fluorite CaF$_2$, nearest-neighbor $\mathrm{Y_{Ca}}$–$\mathrm{H_{i}}$ pair, charge state 0 by r²SCAN (remark: such values missed their lab check, which had only other elements) → initial-state F 1s BE shift vs. the perfect crystal (avg. of 4 atoms, 2.0 Å from defect center) 0.43 eV, initial-state Ca 2p BE shift vs. the perfect crystal (avg. of 2 atoms, 3.0 Å from defect center) 0.15 eV, initial-state F 1s BE shift vs. the perfect crystal (avg. of 4 atoms, 3.2 Å from defect center) 0.20 eV, initial-state F 1s BE shift vs. the perfect crystal (avg. of 4 atoms, 3.4 Å from defect center) -0.01 eV